Computed values

## TiRhCuAl in F-43m
r2SCAN results
N(E) within ~0.2 eV of E_F: 0.748 states/eV per atom
mean Fermi speed: 3.079 10⁵ m/s
ħω_p (directional average): 3.898 eV
⟨ρλ⟩ (orientational average): 10.75 10⁻¹⁶ Ω m²

## tetragonal Sc2MoGa5 in I4mm
LDA results
N(E) within ~0.2 eV of E_F: 0.436 states/eV per atom

## La2PSb in P4/mmm
PBEsol results
N(E) within ~0.2 eV of E_F: 0.116 states/eV per atom
isotropic shear modulus μ (Hill approximation): 37.53 GPa
Young's modulus (Voigt–Reuss–Hill average): 94.50 GPa
elastic tensor component C11: 112.9 GPa
elastic tensor component C12: 64.16 GPa
elastic tensor component C13: 18.91 GPa

## orthorhombic Sc2HfN3 in Immm
r2SCAN+rVV10 results
N(E) within ~0.2 eV of E_F: 0.170 states/eV per atom

## TiRhPt in P63/mmc
vdW-DF-cx results
N(E) within ~0.2 eV of E_F: 0.734 states/eV per atom

## rhombohedral BaSrCuGe in R3m
PBEsol results
N(E) within ~0.2 eV of E_F: 0.819 states/eV per atom
mean Fermi speed: 2.607 10⁵ m/s
isotropic shear modulus μ (Hill approximation): 7.87 GPa
Young's modulus (Voigt–Reuss–Hill average): 20.64 GPa
elastic tensor component C11: 48.03 GPa
elastic tensor component C12: 6.64 GPa

## orthorhombic Ta2Au in Fmmm, on the lattice of Ta2Pd
r2SCAN results
N(E) within ~0.2 eV of E_F: 0.612 states/eV per atom
mean Fermi speed: 5.265 10⁵ m/s

## orthorhombic ordered RhCd0.5Hg1.5 in Cmmm
PBEsol results
N(E) within ~0.2 eV of E_F: 0.367 states/eV per atom
isotropic shear modulus μ (Hill approximation): 42.82 GPa
Young's modulus (Voigt–Reuss–Hill average): 116.1 GPa
ν (Hill average): 0.356
longitudinal sound speed in the polycrystalline material: 3.624 km s⁻¹
shear sound speed (polycrystalline): 1.713 km s⁻¹

## tetragonal Pt2Au in I4/mmm, on the lattice of Pt2Pd
HSE06 results
N(E) within ~0.2 eV of E_F: 0.829 states/eV per atom
mean Fermi speed: 5.262 10⁵ m/s

## MoV2B6 in P6/mmm
PBEsol results
N(E) within ~0.2 eV of E_F: 0.402 states/eV per atom
isotropic shear modulus μ (Hill approximation): 220.4 GPa
Young's modulus (Voigt–Reuss–Hill average): 534.2 GPa
elastic tensor component C11: 661.8 GPa
elastic tensor component C12: 140.9 GPa
elastic tensor component C13: 177.1 GPa

## tetragonal TiWSi in P4/nmm
HISS results
N(E) within ~0.2 eV of E_F: 0.516 states/eV per atom

## tetragonal MoCo2B2 in I4/mmm, on the lattice of NbCo2B2
r2SCAN results
N(E) within ~0.2 eV of E_F: 0.580 states/eV per atom
ħω_p (directional average): 4.967 eV
free-carrier plasma energy in the ab plane: 4.103 eV
bare c-axis plasma frequency ω_p,c: 6.352 eV
⟨ρλ⟩ (orientational average): 8.396 10⁻¹⁶ Ω m²
basal-plane resistivity scaling figure of merit (ρ_0λ): 11.60 10⁻¹⁶ Ω m²